{"compound": "ScSbO3", "space_group": "C2/c", "method": "DFT (r2SCAN)", "hole mass (along a) [m_e]": 2.1, "hole mass (normal to the ab plane) [m_e]": 3.6, "hole mass (along b) [m_e]": 4.3}
{"compound": "Rh₃S₄", "space_group": "#227", "method": "DFT (r2SCAN)", "interband ε2 (0.5 eV)": 71, "interband ε2 (0.75 eV)": 22, "interband ε2 (1 eV)": 7.4, "interband ε2 (1.25 eV)": 4.9, "interband ε2 (1.5 eV)": 6.1, "interband ε2 (2 eV)": 15}
{"compound": "Li₄Sc₃USe₈", "space_group": "#166", "method": "DFT (r2SCAN)", "electrons per atom (filled shells, Sc 3d)": 1.6, "electrons per atom (filled shells, U 6d)": 2.3, "electrons per atom (filled shells, U 5f)": 3.1, "band centre from the Fermi level (filled shells, U 5f) [eV]": -0.82, "electrons per atom (filled shells, Se 4p)": 4.8, "band centre from the Fermi level (filled shells, Se 4p) [eV]": -3.74}
{"compound": "BaAuGe", "space_group": "P-6m2", "method": "DFT (r2SCAN)", "states at the Fermi level [per eV per atom]": 0.79}
{"compound": "Hf₅AuSb₃", "space_group": "#193", "system": "recoil-free γ-ray resonance absorption by antimony-121", "method": "DFT (r2SCAN)", "isomer shift against InSb (Sb) [mm/s]": 2.08, "quadrupole coupling (Sb) [mm/s]": 0.98, "field gradient Vzz (Sb) [×10²¹ V/m²]": -2.24, "field gradient's asymmetry (Sb)": 0.18}
{"compound": "Zr₆CuZn", "space_group": "#200", "method": "DFT (r2SCAN)", "interband ε2 (0.5 eV)": 72, "interband ε2 (0.75 eV)": 71, "interband ε2 (1 eV)": 48, "interband ε2 (1.25 eV)": 47, "interband ε2 (1.5 eV)": 44, "interband ε2 (2 eV)": 24}
{"compound": "Sc₃Ni₈Ga₄", "space_group": "#225", "method": "DFT (r2SCAN)", "field gradient Vzz (Sc) [×10²¹ V/m²]": 0.05, "field gradient's asymmetry (Sc)": 0.00, "quadrupole coupling size (Sc) [MHz]": 0.262, "highest NQR line (Sc) [MHz]": 0.056}
{"compound": "Y₂In₃Sn", "space_group": "#25", "method": "DFT (r2SCAN)", "width of hyperbolic range [eV]": 0.00, "mean interband ε2 from 800 to 2500 nm": 52}
{"compound": "Eu₃As₂S₈", "space_group": "#167", "method": "r2SCAN+rVV10", "largest spin moment within a sphere [μB]": 6.77, "best other order less best altermagnet [meV per magnetic atom]": -0.9}
{"compound": "Ni₃Bi₂S₂", "space_group": "#166", "method": "DFT (r2SCAN)", "energy of formation [eV/atom]": -0.26}
{"compound": "K₃Lu(BO₃)₂", "space_group": "#58", "method": "DFT (r2SCAN)", "calculated band gap [eV]": 3.77}
{"compound": "Y₆CoS₄", "space_group": "#63", "method": "DFT (r2SCAN)", "volume [Å³/atom]": 22.6}
{"compound": "C6H10Cl2Cu2N2O2", "space_group": "C2/c", "method": "r2SCAN+rVV10", "nearest neighbours (N–H) [Å]": 1.02, "nearest neighbours (H–C) [Å]": 1.09, "nearest neighbours (C–O) [Å]": 1.14, "nearest neighbours (Cu–C) [Å]": 1.77, "nearest neighbours (H–Cl) [Å]": 2.31}
{"compound": "Sr₅Pt₂Au", "space_group": "#140", "method": "DFT (r2SCAN)", "remark": "metallic, and in good metals electrons carry most of the heat", "bulk over shear modulus": 2.62, "longitudinal sound speed [km/s]": 2.82, "transverse sound speed [km/s]": 1.42, "mean sound speed [km/s]": 1.59, "Debye temperature [K]": 150, "minimum lattice thermal conductivity [W/(m K)]": 0.32}
{"compound": "V₆Mo₅Pd", "space_group": "#71", "method": "DFT (r2SCAN)", "field gradient Vzz (Pd) [×10²¹ V/m²]": 1.67, "field gradient's asymmetry (Pd)": 0.32, "quadrupole coupling size (Pd) [MHz]": 26.6, "highest NQR line (Pd) [MHz]": 7.83}
{"compound": "La2CoZnSb", "space_group": "P4/mmm", "method": "r2SCAN+rVV10", "states at the Fermi level per eV per atom of its element (La 5d)": 0.44, "states at the Fermi level per eV per atom of its element (La 4f)": 0.057, "states at the Fermi level per eV per atom of its element (Co 3d)": 0.17, "states at the Fermi level per eV per atom of its element (Zn 3d)": 0.009, "states at the Fermi level per eV per atom of its element (Sb 5s)": 0.006, "states at the Fermi level per eV per atom of its element (Sb 5p)": 0.11}
{"compound": "CuPdP₂O₇", "space_group": "#15", "method": "r2SCAN+U", "net moment [μB/atom]": 0.09}
{"compound": "CoRuO₄", "space_group": "#14", "method": "hybrid DFT (HSE06)", "calculated least direct gap [eV]": 1.68}
{"compound": "BaPdPtGe2", "space_group": "I-4m2", "method": "DFT (r2SCAN)", "reflectance (450 nm) [%]": 37, "reflectance (550 nm) [%]": 55, "reflectance (633 nm) [%]": 63, "reflectance (650 nm) [%]": 61}
{"compound": "Am₂Hf₂O₇ pyrochlore", "method": "DFT (r2SCAN)", "net moment [μB/atom]": 1.09}
{"compound": "Pt₅InAs", "space_group": "#123", "method": "DFT (r2SCAN)", "elastic constant (C11) [GPa]": 280, "elastic constant (C12) [GPa]": 192, "elastic constant (C13) [GPa]": 163, "elastic constant (C33) [GPa]": 296, "elastic constant (C44) [GPa]": 64.2, "elastic constant (C66) [GPa]": 100}
{"compound": "Mg₂RuIrSn₄", "space_group": "#38", "method": "DFT (r2SCAN)", "nearest neighbours (Ir–Sn) [Å]": 2.72, "nearest neighbours (Ru–Sn) [Å]": 2.72, "nearest neighbours (Mg–Ru) [Å]": 2.80, "nearest neighbours (Mg–Ir) [Å]": 2.81}
{"compound": "MgNpBr₆", "space_group": "#12", "method": "r2SCAN+rVV10 shifted to the HSE06 gap", "refractive index at long wavelengths": 1.95, "electronic permittivity": 3.79, "refractive index at 589 nm": 2.02, "birefringence at long wavelengths": 0.074, "birefringence at 589 nm": 0.097, "Abbe number": 16}
{"compound": "SrNiGe", "space_group": "C2/m", "method": "DFT (r2SCAN)", "colour CIELAB (L*)": 71, "colour CIELAB (a*)": 3, "colour CIELAB (b*)": 7, "colour CIELAB (C*)": 8}
{"compound": "C₆H₁₆GaNO", "space_group": "#4", "method": "r2SCAN+rVV10 shifted to the HSE06 gap", "onset of direct absorption at 1 per μm [eV]": 6.34, "calculated onset above band gap [eV]": 0.22, "onset of direct absorption at 10 per μm [eV]": 7.45, "direct absorption at 589 nm [per μm]": 0.00, "efficiency of an ideal solar cell 0.5 μm thick by direct absorption [%]": 0.0}
{"compound": "KNaGe2Cl6", "space_group": "C2/c", "method": "r2SCAN+rVV10", "mean Bader charge (K) [e]": 0.86, "mean Bader charge (Na) [e]": 0.90, "mean Bader charge (Ge) [e]": 1.11, "mean Bader charge (Cl) [e]": -0.67}
{"compound": "In₂WO₆", "space_group": "#13", "method": "DFT (r2SCAN)", "mean Bader charge (In) [e]": 2.04, "mean Bader charge (W) [e]": 3.13, "mean Bader charge (O) [e]": -1.20}
{"compound": "RaV(PO₄)₂", "space_group": "#12", "method": "r2SCAN+U shifted to the HSE06 gap", "refractive index at long wavelengths": 1.81, "electronic permittivity": 3.27, "refractive index at 589 nm": 1.86, "birefringence at long wavelengths": 0.126, "birefringence at 589 nm": 0.156, "Abbe number": 22}
{"compound": "CuP2S6", "space_group": "C2/c", "method": "DFT (r2SCAN)", "elastic constant (C11) [GPa]": 42.7, "elastic constant (C12) [GPa]": 33.0, "elastic constant (C13) [GPa]": 17.4, "elastic constant (C22) [GPa]": 40.3, "elastic constant (C23) [GPa]": 18.0, "elastic constant (C33) [GPa]": 50.7}
{"compound": "Ca₂LaAg₃", "space_group": "#65", "method": "DFT (r2SCAN)", "colour CIELAB (L*)": 75, "colour CIELAB (a*)": 1, "colour CIELAB (b*)": 1, "colour CIELAB (C*)": 2}
{"compound": "RbYIn₂Cl₆", "space_group": "#146", "method": "r2SCAN+rVV10", "hole mass (in the ab plane) [m_e]": 3.9, "hole mass (along c) [m_e]": 2.6}
{"compound": "LaPdPt₂", "space_group": "#166", "method": "DFT (r2SCAN)", "width of hyperbolic range [eV]": 0.00, "mean interband ε2 from 800 to 2500 nm": 35}